wurtzite AlN with 16.7% Be and 16.7% Si on the cation sublattice (stress-free, one quasi-random Al32Be8Si8N48 cell, lowest unconstrained path found for polarization reversal in 48 formula units) was studied in HSE06 on r2SCAN+rVV10 geometries (remark: not checked against measurements), where its ferroelectric switching barrier equals 76.6 meV per formula unit.
Within DFT-PBEsol, Mg-doped polar orthorhombic (Pca2_1) ZrO2 with Mg on 3.12% of cation sites, compensating vacancies on 1.56% and uncompensated vacancies on 3.12% of the O sites (stress-free, one quasi-random Zr31MgO61 cell, uniform polarization reversal through the tetragonal structure) (remark: not checked against measurements) is found to have a ferroelectric switching barrier of 41.3 meV per formula unit, an energy of the polarization-reversed state with respect to the starting state, for a fixed dopant arrangement of 17.6 meV per formula unit and a Psp (half the switching charge along c) of 50.6 μC/cm².